Simulation summary

SrSiS3 (C2/m) by r²SCAN => average net Bader charge per Sr atom 1.61 e, average net Bader charge per Si atom 2.70 e, average net Bader charge per S atom -1.44 e
YPd5Al (P4/mmm) by r²SCAN => average net Bader charge per Y atom 1.73 e, average net Bader charge per Pd atom -0.74 e, average net Bader charge per Al atom 1.98 e
Cs4ZnO3 (P2_1/c) by r2SCAN+rVV10 => average net Bader charge per Cs atom 0.77 e, average net Bader charge per Zn atom 1.04 e, average net Bader charge per O atom -1.37 e
Zr2MnFe (P4/mmm) by r²SCAN => average net Bader charge per Zr atom 1.09 e, average net Bader charge per Mn atom -0.97 e, average net Bader charge per Fe atom -1.21 e
CaSc2Te4 (P2/m) by r2SCAN+rVV10 => average net Bader charge per Ca atom 1.46 e, average net Bader charge per Sc atom 1.70 e, average net Bader charge per Te atom -1.22 e
CaRhN (P4/mmm) by r²SCAN => average net Bader charge per Ca atom 1.46 e, average net Bader charge per Rh atom -0.13 e, average net Bader charge per N atom -1.33 e
LiSrFeF6 (P21/c) by r2SCAN+U => average net Bader charge per Li atom 0.92 e, average net Bader charge per Sr atom 1.75 e, average net Bader charge per Fe atom 2.13 e, average net Bader charge per F atom -0.80 e
K2Ag2HfS4 (C222) by r2SCAN+rVV10 => average net Bader charge per K atom 0.85 e, average net Bader charge per Ag atom 0.27 e, average net Bader charge per Hf atom 2.00 e, average net Bader charge per S atom -1.06 e
Dy4Ni2InGe4 (C2/m) by r²SCAN => average net Bader charge per Dy atom 1.49 e, average net Bader charge per Ni atom -0.57 e, average net Bader charge per In atom -0.52 e, average net Bader charge per Ge atom -1.08 e
SrCoGa3 (P6_3/mmc) by r²SCAN => average net Bader charge per Sr atom 1.28 e, average net Bader charge per Co atom -0.60 e, average net Bader charge per Ga atom -0.23 e
Sc6Ni5Sn (Cmmm) by r²SCAN => average net Bader charge per Sc atom 1.48 e, average net Bader charge per Ni atom -1.49 e, average net Bader charge per Sn atom -1.39 e
Na2BeSiO4 (P2_1/c) by r²SCAN => average net Bader charge per Na atom 0.88 e, average net Bader charge per Be atom 1.76 e, average net Bader charge per Si atom 3.31 e, average net Bader charge per O atom -1.71 e